Calculated properties

c-silicon, substitutional Ir, net magnetization 1 μB (q = 0), 0 μB (q = -1) by DFT (r2SCAN) (remark: one charge would lose its carrier to a band; such energies were too low in their lab check) => vertical electron photoionization energy of the defect in charge state -1 0.12 eV, vertical transition energy for radiative hole capture, initial charge state -1 0.65 eV